Simulation summary

We ran PBEsol on S3 Sb4 Se1 Te4 (space group P1, triclinic) and found that its volume is 28.3 Å³/atom. When Cs2MgI2Cl2 (space group I4/mmm) is calculated with PBEsol, the volume is 35.8 Å³/atom.